First-principles data

Task: estimate the DFT (PBEsol) result for B diffusion along the Σ17 (530)[001] symmetric tilt grain boundary in bcc Mo (remark: the same calculation in r2SCAN missed its lab check).
Answer: excess energy of B on a substitutional site over the most favorable B configuration there 1.59 eV and E(B_i) − E(most stable B state there) 0.00 eV

Task: estimate the DFT (PBEsol) result for B diffusion along the symmetric tilt grain boundary of hcp Ru with boundary plane (11-21) and tilt axis [1-100] (remark: the same calculation in r2SCAN missed its lab check).
Answer: excess energy of B on a substitutional site over the most favorable B configuration there 0.20 eV and E(B_i) − E(most stable B state there) 0.00 eV